Computed values

Task: estimate the r2SCAN+SOC result for K4Ca4Bi3As (I4mm) (remark: doubtful: it includes the strain energy of another functional's geometry).
Answer: mixing energy relative to KCaAs and KCaBi in the P4/nmm structure 7.282 meV per atom